Calculated properties

Calculations on BaBe₈As₂P₄ in Immm, orthorhombic (temperature: 300, mass of: Ba, mass: 87.6) with Boltzmann equation in r2SCAN+rVV10, with Ba's mass set to 87.6 (remark: without scattering by electrons) yield a directionally averaged κL at 300 K from the r2SCAN phonon BTE with one element's mass altered of 10.26 W m-1 K-1, a largest eigenvalue of κ_lat (r2SCAN, phonon BTE, T = 300 K, one element's mass altered) of 13.76 W m-1 K-1, a lowest directional κL at 300 K (r2SCAN, phonon BTE, mass of one element altered) of 3.59 W m-1 K-1, a ratio of κph along the most conductive direction to that along the least conductive at 300 K with one element assigned a different mass (Boltzmann transport, r²SCAN meta-GGA) of 3.83, a mean phonon thermal conductivity of the isotopically pure crystal at 300 K from the Boltzmann transport equation in r2SCAN, with the mass of one element altered of 10.28 W m-1 K-1 and a r2SCAN phonon thermal conductivity in the a direction at 300 K from Boltzmann transport theory with one element's mass artificially altered of 13.43 W m-1 K-1.
With Boltzmann equation in r2SCAN, with O's mass set to 48, we obtain for ZnO in F-43m (temperature: 300, mass of: O, mass: 48.0) a directionally averaged κL at 300 K from the r2SCAN phonon BTE with one element's mass altered of 37.71 W m-1 K-1, a largest eigenvalue of κ_lat (r2SCAN, phonon BTE, T = 300 K, one element's mass altered) of 37.71 W m-1 K-1, a lowest directional κL at 300 K (r2SCAN, phonon BTE, mass of one element altered) of 37.71 W m-1 K-1, a ratio of κph along the most conductive direction to that along the least conductive at 300 K with one element assigned a different mass (Boltzmann transport, r²SCAN meta-GGA) of 1.00, a mean phonon thermal conductivity of the isotopically pure crystal at 300 K from the Boltzmann transport equation in r2SCAN, with the mass of one element altered of 39.84 W m-1 K-1 and an average phonon linewidth-to-frequency ratio at 300 K from the r2SCAN Boltzmann transport equation with the mass of one element modified of 0.79 %.
Calculations on GaAlSb2 in P-4m2 (temperature: 300, mass of: Al, mass: 69.7) with Boltzmann equation in r2SCAN+rVV10, with Al's mass set to 69.7 yield a directionally averaged κL at 300 K from the r2SCAN phonon BTE with one element's mass altered of 37.39 W m-1 K-1, a largest eigenvalue of κ_lat (r2SCAN, phonon BTE, T = 300 K, one element's mass altered) of 37.62 W m-1 K-1, a lowest directional κL at 300 K (r2SCAN, phonon BTE, mass of one element altered) of 36.92 W m-1 K-1, a ratio of κph along the most conductive direction to that along the least conductive at 300 K with one element assigned a different mass (Boltzmann transport, r²SCAN meta-GGA) of 1.02, a mean phonon thermal conductivity of the isotopically pure crystal at 300 K from the Boltzmann transport equation in r2SCAN, with the mass of one element altered of 38.08 W m-1 K-1 and an average phonon linewidth-to-frequency ratio at 300 K from the r2SCAN Boltzmann transport equation with the mass of one element modified of 0.48 %.
With Boltzmann equation in r2SCAN, with Ge's mass set to 28.1, we obtain for ordered Ge₀.₂₅Si₀.₇₅C in I4̄2m, tetragonal (temperature: 300, grain: 20, mass of: Ge, mass: 28.1) a directionally averaged κL at 300 K from the r2SCAN phonon BTE with one element's mass altered of 360.73 W m-1 K-1, a largest eigenvalue of κ_lat (r2SCAN, phonon BTE, T = 300 K, one element's mass altered) of 372.56 W m-1 K-1, a lowest directional κL at 300 K (r2SCAN, phonon BTE, mass of one element altered) of 337.07 W m-1 K-1, a ratio of κph along the most conductive direction to that along the least conductive at 300 K with one element assigned a different mass (Boltzmann transport, r²SCAN meta-GGA) of 1.11, a mean phonon thermal conductivity of the isotopically pure crystal at 300 K from the Boltzmann transport equation in r2SCAN, with the mass of one element altered of 426.61 W m-1 K-1 and an average phonon linewidth-to-frequency ratio at 300 K from the r2SCAN Boltzmann transport equation with the mass of one element modified of 0.13 %.
With Boltzmann equation in r2SCAN+rVV10, with Po's mass set to 79, we obtain for zinc-blende beryllium polonide (temperature: 300, mass of: Po, mass: 79.0) a directionally averaged κL at 300 K from the r2SCAN phonon BTE with one element's mass altered of 149.96 W m-1 K-1, a largest eigenvalue of κ_lat (r2SCAN, phonon BTE, T = 300 K, one element's mass altered) of 149.96 W m-1 K-1, a lowest directional κL at 300 K (r2SCAN, phonon BTE, mass of one element altered) of 149.96 W m-1 K-1, a ratio of κph along the most conductive direction to that along the least conductive at 300 K with one element assigned a different mass (Boltzmann transport, r²SCAN meta-GGA) of 1.00, a mean phonon thermal conductivity of the isotopically pure crystal at 300 K from the Boltzmann transport equation in r2SCAN, with the mass of one element altered of 149.96 W m-1 K-1 and an average phonon linewidth-to-frequency ratio at 300 K from the r2SCAN Boltzmann transport equation with the mass of one element modified of 0.17 %.
With Boltzmann equation in r2SCAN, with H's mass set to 19, we obtain for LuHO (lutetium hydride oxide) in F4̄3m, cubic (temperature: 300, grain: 20, mass of: H, mass: 19.0) a directionally averaged κL at 300 K from the r2SCAN phonon BTE with one element's mass altered of 16.74 W m-1 K-1, a largest eigenvalue of κ_lat (r2SCAN, phonon BTE, T = 300 K, one element's mass altered) of 16.74 W m-1 K-1, a lowest directional κL at 300 K (r2SCAN, phonon BTE, mass of one element altered) of 16.74 W m-1 K-1, a ratio of κph along the most conductive direction to that along the least conductive at 300 K with one element assigned a different mass (Boltzmann transport, r²SCAN meta-GGA) of 1.00, a mean phonon thermal conductivity of the isotopically pure crystal at 300 K from the Boltzmann transport equation in r2SCAN, with the mass of one element altered of 16.78 W m-1 K-1 and an average phonon linewidth-to-frequency ratio at 300 K from the r2SCAN Boltzmann transport equation with the mass of one element modified of 1.60 %.
Calculations on delafossite copper aluminum dioxide in R3̄m, rhombohedral (temperature: 300, grain: 20, mass of: Cu, mass: 23.0) with Boltzmann equation in r2SCAN, with Cu's mass set to 23 yield a directionally averaged κL at 300 K from the r2SCAN phonon BTE with one element's mass altered of 67.13 W m-1 K-1, a largest eigenvalue of κ_lat (r2SCAN, phonon BTE, T = 300 K, one element's mass altered) of 83.00 W m-1 K-1, a lowest directional κL at 300 K (r2SCAN, phonon BTE, mass of one element altered) of 59.19 W m-1 K-1, a ratio of κph along the most conductive direction to that along the least conductive at 300 K with one element assigned a different mass (Boltzmann transport, r²SCAN meta-GGA) of 1.40, a mean phonon thermal conductivity of the isotopically pure crystal at 300 K from the Boltzmann transport equation in r2SCAN, with the mass of one element altered of 67.66 W m-1 K-1 and an average phonon linewidth-to-frequency ratio at 300 K from the r2SCAN Boltzmann transport equation with the mass of one element modified of 1.28 %.
Calculations on MgCo₂O₄ (magnesium cobaltite) in P4₁22, tetragonal (temperature: 300, mass of: Co, mass: 27.0) with Boltzmann equation in r2SCAN, with Co's mass set to 27 (remark: without scattering by spins) yield a directionally averaged κL at 300 K from the r2SCAN phonon BTE with one element's mass altered of 34.15 W m-1 K-1, a largest eigenvalue of κ_lat (r2SCAN, phonon BTE, T = 300 K, one element's mass altered) of 35.46 W m-1 K-1, a lowest directional κL at 300 K (r2SCAN, phonon BTE, mass of one element altered) of 33.49 W m-1 K-1, a ratio of κph along the most conductive direction to that along the least conductive at 300 K with one element assigned a different mass (Boltzmann transport, r²SCAN meta-GGA) of 1.06, a mean phonon thermal conductivity of the isotopically pure crystal at 300 K from the Boltzmann transport equation in r2SCAN, with the mass of one element altered of 34.62 W m-1 K-1 and a r2SCAN phonon thermal conductivity in the a direction at 300 K from Boltzmann transport theory with one element's mass artificially altered of 33.49 W m-1 K-1.
Calculations on CsBaP in Pnma (temperature: 300, mass of: Cs, mass: 300.0) with Boltzmann equation in r2SCAN+rVV10, with Cs's mass set to 300 yield a directionally averaged κL at 300 K from the r2SCAN phonon BTE with one element's mass altered of 1.17 W m-1 K-1, a largest eigenvalue of κ_lat (r2SCAN, phonon BTE, T = 300 K, one element's mass altered) of 1.36 W m-1 K-1, a lowest directional κL at 300 K (r2SCAN, phonon BTE, mass of one element altered) of 0.96 W m-1 K-1, a ratio of κph along the most conductive direction to that along the least conductive at 300 K with one element assigned a different mass (Boltzmann transport, r²SCAN meta-GGA) of 1.42, a mean phonon thermal conductivity of the isotopically pure crystal at 300 K from the Boltzmann transport equation in r2SCAN, with the mass of one element altered of 1.17 W m-1 K-1 and an average phonon linewidth-to-frequency ratio at 300 K from the r2SCAN Boltzmann transport equation with the mass of one element modified of 2.36 %.
Calculations on ordered Mg₀.₅Cd₀.₅Sb in P2₁/c, monoclinic (temperature: 300, mass of: Mg, mass: 65.4) with Boltzmann equation in r2SCAN+rVV10, with Mg's mass set to 65.4 yield a directionally averaged κL at 300 K from the r2SCAN phonon BTE with one element's mass altered of 1.51 W m-1 K-1, a largest eigenvalue of κ_lat (r2SCAN, phonon BTE, T = 300 K, one element's mass altered) of 1.62 W m-1 K-1, a lowest directional κL at 300 K (r2SCAN, phonon BTE, mass of one element altered) of 1.41 W m-1 K-1, a ratio of κph along the most conductive direction to that along the least conductive at 300 K with one element assigned a different mass (Boltzmann transport, r²SCAN meta-GGA) of 1.15, a mean phonon thermal conductivity of the isotopically pure crystal at 300 K from the Boltzmann transport equation in r2SCAN, with the mass of one element altered of 1.51 W m-1 K-1 and an average phonon linewidth-to-frequency ratio at 300 K from the r2SCAN Boltzmann transport equation with the mass of one element modified of 3.65 %.
Calculations on c-boron monophosphide (temperature: 300, grain: 20, mass of: P, mass: 14.0) with Boltzmann equation in r2SCAN, with P's mass set to 14 yield a directionally averaged κL at 300 K from the r2SCAN phonon BTE with one element's mass altered of 509.73 W m-1 K-1, a largest eigenvalue of κ_lat (r2SCAN, phonon BTE, T = 300 K, one element's mass altered) of 509.73 W m-1 K-1, a lowest directional κL at 300 K (r2SCAN, phonon BTE, mass of one element altered) of 509.73 W m-1 K-1, a ratio of κph along the most conductive direction to that along the least conductive at 300 K with one element assigned a different mass (Boltzmann transport, r²SCAN meta-GGA) of 1.00, a mean phonon thermal conductivity of the isotopically pure crystal at 300 K from the Boltzmann transport equation in r2SCAN, with the mass of one element altered of 745.53 W m-1 K-1 and an average phonon linewidth-to-frequency ratio at 300 K from the r2SCAN Boltzmann transport equation with the mass of one element modified of 0.08 %.
Calculations on LaIr₄Ge₃P₉ in R3, rhombohedral (temperature: 300, mass of: La, mass: 300.0) with Boltzmann equation in r2SCAN, with La's mass set to 300 yield a directionally averaged κL at 300 K from the r2SCAN phonon BTE with one element's mass altered of 12.26 W m-1 K-1, a largest eigenvalue of κ_lat (r2SCAN, phonon BTE, T = 300 K, one element's mass altered) of 12.76 W m-1 K-1, a lowest directional κL at 300 K (r2SCAN, phonon BTE, mass of one element altered) of 12.01 W m-1 K-1, a ratio of κph along the most conductive direction to that along the least conductive at 300 K with one element assigned a different mass (Boltzmann transport, r²SCAN meta-GGA) of 1.06, a mean phonon thermal conductivity of the isotopically pure crystal at 300 K from the Boltzmann transport equation in r2SCAN, with the mass of one element altered of 12.43 W m-1 K-1 and an average phonon linewidth-to-frequency ratio at 300 K from the r2SCAN Boltzmann transport equation with the mass of one element modified of 0.40 %.